{"compound": "a-HfO₂ with a surface OH coverage of 6.7 per nm²", "system": "reaction [C6H6N]* + HfCp2Cl2 → Cl* + [C6H6N]Hf(C5H5)2Cl (HfCp2Cl2 = dichlorobis(cyclopentadienyl)hafnium) at a full inhibitor layer of aniline (bound by aniline + OH* → C6H6N* + H2O; 4.2 per nm²), 1.19 nm² slab cell, gas phase at 10 Pa", "method": "transition-state theory on HSE06-D3(BJ)//r²SCAN+rVV10", "remark": "not checked against measurements; one patch of a glass that a learned potential made; with estimated vibrations", "Arrhenius activation energy E_a with the adsorbed state as initial state, T = 250 °C [eV]": 2.22, "log10 of the forward rate constant from the adsorbed state (s⁻¹) at 250 °C": -8.0, "log10 of the reverse rate constant in s⁻¹ at 250 °C": -6.7, "−k_B d ln k_des/d(1/T) of the gaseous product at 250 °C [eV]": 1.18, "log10 of the desorption rate constant of the gaseous product in s⁻¹ at 250 °C": 6.5, "log10 of the reactive sticking probability at 250 °C": -19.1}
{"compound": "bare tungsten(110)", "system": "reaction MoCp2H2 → C10H11Mo* + H* (by C-H scission; MoCp2H2 = bis(cyclopentadienyl)dihydridomolybdenum) at a full inhibitor layer of acetylacetone (enol) (bound by Hacac → C5H7O2* + ½ H2; 2.7 per nm²), 1.48 nm² slab cell, gas phase at 10 Pa", "method": "transition-state theory on optB88-vdW//r²SCAN+rVV10", "remark": "not checked against measurements; the inhibitors move aside, over an unknown barrier; with estimated vibrations", "Arrhenius activation energy E_a with the adsorbed state as initial state, T = 250 °C [eV]": 2.66, "log10 of the forward rate constant from the adsorbed state (s⁻¹) at 250 °C": -13.6, "log10 of the reverse rate constant in s⁻¹ at 250 °C": 6.5, "log10 of the reactive sticking probability at 250 °C": -25.2}
{"compound": "clean (100)-oriented TiN surface", "system": "reaction HfCl4 → HfCl3* + Cl* at a full inhibitor layer of bis(dimethylamino)dimethylsilane (bound by SiMe2(NMe2)2 → SiC4H12N* + C2H6N*; 1.1 per nm²), 1.78 nm² slab cell, gas phase at 10 Pa", "method": "transition-state theory on optB88-vdW//r²SCAN+rVV10", "remark": "not checked against measurements; its electronic state is in doubt; with estimated vibrations", "Arrhenius activation energy E_a with the adsorbed state as initial state, T = 250 °C [eV]": 0.69, "log10 of the forward rate constant from the adsorbed state (s⁻¹) at 250 °C": 6.5, "log₁₀ of the forward reaction rate per surface site (s⁻¹) at 250 °C, back reaction ignored": 4.1}
{"compound": "a-SiO₂ with a surface OH coverage of 4.1 per nm²", "system": "reaction [C5H8O2]H* + RuO4 → [C5H8O2]ORuO2(OH)* at a full inhibitor layer of pivalic acid (bound by tBuCOOH + OH* → C5H9O2* + H2O; 2.8 per nm²), 1.45 nm² slab cell, gas phase at 10 Pa", "method": "transition-state theory on r²SCAN+rVV10", "remark": "not checked against measurements; one patch of a glass that a learned potential made; the slab has a lower form; with estimated vibrations", "Arrhenius activation energy E_a with the adsorbed state as initial state, T = 250 °C [eV]": 1.35, "log10 A (s⁻¹), reaction from the adsorbed state, 250 °C": 12.2, "log10 of the forward rate constant from the adsorbed state (s⁻¹) at 250 °C": -0.8, "log10 of the reverse rate constant in s⁻¹ at 250 °C": -6.2, "log10 of the reactive sticking probability at 250 °C": -11.8}